Task: estimate the DFT-r2SCAN result for a (100) slab of tetragonal InGa₄Sb₅ in I4̄ (9.8 Å thick).
Answer: electron affinity 3.99 eV

Q: What does PET-OMat-S (machine-learned potential) give for the (010) surface of SrTlO2Br in P21/m (8.7 Å film)?
A: The surface energy is 0.32 J/m2.

Task: estimate the DFT-PBEsol result for Zn-site Mg in tetragonal CrRu₂Zn in P4/mmm (25% Mg doping).
Answer: density of states within about 0.4 eV of the Fermi level 0.858 states/eV per atom

Q: What does PET-MAD-S 1.6 (machine-learned potential) give for a (100) slab of tetragonal BaAlSiF in P4/nmm (12.6 Å thick)?
A: The surface energy is 0.77 J/m2.

Q: What does r2SCAN-L give for Ti-site Ge in 1T-TiTe₂ in P3̄m1 (11.1% Ge doping)?
A: The density of states within about 0.4 eV of the Fermi level is 0.452 states/eV per atom.

Task: estimate the DFT-r2SCAN result for a (100) slab of orthorhombic SrCuO₂ (8.9 Å thick).
Answer: mean distance to the nearest neighbour 2.010 Å, distance between the film's outermost nuclei 7.438 Å and shortest distance between two atoms 1.865 Å

Q: What does DFT-r2SCAN give for triclinic Y₆Sc₆ON₁₁ in P1 (far configuration)?
A: The shortest distance between the two O atoms is 5.694 Å.

Q: What does rev-vdW-DF2 give for Ge-site Mg (site 2 of 3) in trigonal IrGe₄ in P3₁21 (1/24 substitution) (remark: doubtful: it includes the strain energy of another functional's geometry)?
A: The substitution energy is 0.29 eV.

Task: estimate the PET-OMat-S (machine-learned potential) result for a neutral missing Zr atom (site 1 of 2) in monoclinic Zr₃MoRu₂Si₃ in Cm (pure-element reservoirs, 27-atom supercell).
Answer: formation energy 4.47 eV

Q: What does DFT-r2SCAN give for a (110) slab of orthorhombic Ag₂Cu₃Al₈ in Cmmm (13.7 Å thick)?
A: The surface energy is 1.13 J/m2.

Task: estimate the HSE12s result for a (100) slab of orthorhombic YCo₂AlC in Cmcm (3.8 Å thick) (remark: doubtful).
Answer: density of states within about 0.2 eV of the Fermi level 0.378 states/eV per atom

Q: What does rev-vdW-DF2 give for B-site C in rhombohedral Sc₃TlB in R3̄m (1/7 substitution)?
A: The density of states within about 0.4 eV of the Fermi level is 0.918 states/eV per atom.